Simulation summary

With r2SCAN, we obtain for ordered Sr0.5Ca0.5Pt5 (P6/mmm, No. 191) (in the BaSrPt10 lattice) an electronic density of states near the Fermi level (within about 0.4 eV) of 0.682 states/eV per atom.
Calculations on PbSi5Ge6 (Cm) with WC yield an electronic density of states near the Fermi level (within about 0.4 eV) of 0.069 states/eV per atom.
With PBE, we obtain for SnSi6 (R3m) (on the lattice of GeSi6) an electronic density of states near the Fermi level (within about 0.4 eV) of 0.080 states/eV per atom.
Calculations on GeMoO5 (Pmn21) with PBE yield an electronic density of states near the Fermi level (within about 0.4 eV) of 0.152 states/eV per atom.
Calculations on CrZr4NbN6 (chromium zirconium niobium nitride) (P-3m1, No. 164) (in the CrTi4NbN6 lattice) with LAK yield an electronic density of states near the Fermi level (within about 0.4 eV) of 0.255 states/eV per atom, a spin polarization near the Fermi level of -4.91 % and a maximum local spin moment of 2.197 μ_B.
With SCAN, we obtain for intermetallic PtCdPb (F-43m, No. 216) an electronic density of states near the Fermi level (within about 0.4 eV) of 0.404 states/eV per atom.
Calculations on Rh2Al5 (P63/mmc) (+1.5% biaxial strain in the (10-10) plane) with PBE yield an electronic density of states near the Fermi level (within about 0.4 eV) of 0.179 states/eV per atom.
Calculations on TiRuSi (titanium ruthenium silicide) (Pnma, No. 62) (strained +4.5% in shear between [001] and [010]) with TPSS yield an electronic density of states near the Fermi level (within about 0.4 eV) of 0.580 states/eV per atom, a strain energy per atom of 9.949 meV per atom and a tangential stress of 4.871 GPa.
Calculations on W3HfS8 (P-6m2) with vdW-DF-cx yield an electronic density of states near the Fermi level (within about 0.4 eV) of 0.104 states/eV per atom.
With revTPSS, we obtain for HfNb7C2N6 (Pmm2, No. 25) (under 15 GPa) an electronic density of states near the Fermi level (within about 0.4 eV) of 0.414 states/eV per atom.
With PBE, we obtain for CoFe2O4 (Fd-3m) (+1.5% biaxial strain in the (001) plane, other dimensions held) an electronic density of states near the Fermi level (within about 0.4 eV) of 0.731 states/eV per atom, a spin polarization near the Fermi level of -95.02 % and a maximum local spin moment of 2.211 μ_B.
Calculations on CsW2Se6 (Fd-3m) with PBE yield an electronic density of states near the Fermi level (within about 0.4 eV) of 0.622 states/eV per atom.
With PBEsol, we obtain for HfTa2NbO8 (Imm2) an electronic density of states near the Fermi level (within about 0.4 eV) of 0.380 states/eV per atom.
Calculations on SnTe2 (Fd-3m) (+3% biaxial strain in the (001) plane, other dimensions held) with PBE+D3(BJ) yield an electronic density of states near the Fermi level (within about 0.4 eV) of 0.641 states/eV per atom and an average of the two in-plane principal stresses (tension taken as positive) of 1.450 GPa.
With LDA, we obtain for TiReS3Se (P3m1) (-3% biaxial strain in the (0001) plane) (remark: doubtful) an electronic density of states near the Fermi level (within about 0.4 eV) of 0.634 states/eV per atom.
Calculations on TiVO4 (titanium vanadium oxide) (P21/c, No. 14) (ε_biax = +1.5% in the (001) plane, all other strains zero) with r2SCAN (remark: doubtful) yield an electronic density of states near the Fermi level (within about 0.4 eV) of 0.342 states/eV per atom and a spin polarization near the Fermi level of 97.98 %.